KLi2Sb [Fm-3m, cubic] by r²SCAN+rVV10 -> E_f -0.63 eV per atom
PbLa2Br2 [R-3m, rhombohedral], no spin by r²SCAN+rVV10 -> E_f -1.59 eV per atom